zirconium disilicide (Cmcm, #63), point defect Mo(Si), most stable of the symmetry-inequivalent sites by DFT (r2SCAN) → Mo Bader charge -0.13 e, local magnetic moment on Mo 0 Bohr magnetons, trace of the relaxation volume tensor 5.7 Å³, closest Mo-Si contact 2.63 Å, closest Mo-Zr contact 2.75 Å
near-interface Si vacancy in Si2N2O/Si(001), 5.2 Å from interface 1 into the Si, bonded to 4 Si atoms by HISS (remark: one site in one model; a nearby site is lower; a lower state of another sort isn't counted; the same calculation in HSE06 missed its lab check) → effective correlation energy U_eff at charge state +1 0.10 eV, effective correlation energy U_eff at charge state 0 1.14 eV, effective correlation energy U_eff at charge state -1 0.28 eV
gallium diffusion along the Σ5 (210)[001] symmetric tilt grain boundary in fcc copper by DFT (r2SCAN) (remark: this method missed its lab check) → Q = E_f + Em along [001] (E_f = 0 if no defect must form) 0.84 eV, Q = E_f + Em along [1-20] (E_f = 0 if no defect must form) 0.86 eV
beta-Si3N4 (P63/m), Os on Si's site, charge +2, spin 1, about Cs symmetry, nucleus: N with 2 Si at 1.76 to 1.79 Å and 1 Os at 1.86 Å, 1.86 Å from the atom with the most spin, mean of 2 alike by hybrid DFT (HSE06) (remark: the ground state is unsure; the sign means little, as η is near 1) → ¹⁴N quadrupole coupling constant e²qQ/h -1.72 MHz, asymmetry of the EFG tensor 0.92
zinc-blende ZnSe, point defect Er(Zn) by DD-RSH-CAM + a hydrogenic model with r2SCAN's band mass (remark: this method missed its lab check; 4f levels left out) → (+/0) thermodynamic transition level above the valence band edge 3.06 eV, (+/0) thermodynamic transition level below the conduction band edge 0.02 eV
formation of Al(N(CH3)2)2(SiH3) and SiH3N(CH3)2 from Al(N(CH3)2)3 and Si2H6 in the gas phase by ωB97X-D3(BJ) → entropy of activation at 298 K with respect to the free reactants (singlet channel, 1 bar standard state) -180.9 J/(mol K), ZPE contribution to ΔH‡ relative to the separated reactants on the singlet surface 9.8 kJ/mol
a single Au adatom at an A step (with a square microfacet) of Ti(0001) by transition-state theory on r2SCAN+rVV10 with PBEsol's prefactor (remark: this method missed its lab check on barriers) → hopping rate per path along the step edge, at its foot, at 25 °C 2e+07 s⁻¹, hopping rate per path along the step edge, at its foot, at 100 °C 1.9e+08 s⁻¹, hopping rate per path along the step edge, at its foot, at 250 °C 2.6e+09 s⁻¹, hopping rate per path along the step edge, at its foot, at 400 °C 1.1e+10 s⁻¹
InAlP2:S (space group P-4m2) with S substituting 6.25% of P, [S_P] = 1.4×10²¹ cm⁻³, long-range-ordered alloy, regularly spaced neutral dopants, constrained to the pristine r2SCAN cell, no SO coupling by LAK on r2SCAN geometries (remark: not checked against measurements) → Γ→Z conduction valley energy at fraction 0.21 relative to the conduction band edge (undoped host) 0.137 eV, change in the conduction valley energy at 0.21 of the Γ→Z path relative to the band edge due to doping -0.011 eV, height of the R conduction valley above the conduction band minimum, undoped host 0.324 eV, change on doping in the energy of the conduction valley at R relative to the band edge -0.098 eV
first transition state of the Si-N bond-breaking wet-etch reaction of Si(NH2)3-NH2 (SiN_x cluster model) with aqueous HF2⁻, 4 further explicit waters, etchant at 1 mol/L, associative path; at this point: Si-F forms by ωB97M-V/SMD//B3LYP-D4 → Wiberg bond order (WBO) of the silicon–nitrogen bond to the leaving group 0.55, q_IAO(central Si) 1.75 e, IAO-derived partial atomic charge on the N being displaced -0.79 e, Wiberg bond index (WBI) for the incipient Si–F bond 0.15
an extra Al atom in amorphous Hf2Si2O5N2, mean over cells' lowest sites by DD-PBE0 on r2SCAN geometries (remark: not checked against measurements; a learned potential made the glass; charge or spin leaves the guest in some cells; a charge between them is left out, as it didn't stay on the guest) → (3+/+) thermodynamic transition level above the valence band edge 3.18 eV
a-Ga-Zn-O (cation ratio Ga:Zn = 2:1), Zn atom (bonded to 4 O at 1.91 to 2.05 Å), quenched structure 8, no defects by r2SCAN with semicore states (remark: such values missed their lab check; a learned potential made the glass; the sign means little, as η is near 1) → electric quadrupole interaction constant C_Q(⁶⁷Zn) -19.7 MHz
fluorinated (110) face of rutile-phase SnO2 carrying 9.3 fluorine atoms per square nanometer, reaction Sn(HCOO)3* + F* → Sn vacancy + SnF(HCOO)3(g) at a top Sn atom (originally bonded to 5 O and 1 F), cell area 1.29 nm² by RPBE//r2SCAN+rVV10 (remark: not checked against measurements; a state may be metastable; sensitive to the slab's thickness) → energy change on desorption of the etch product 0.50 eV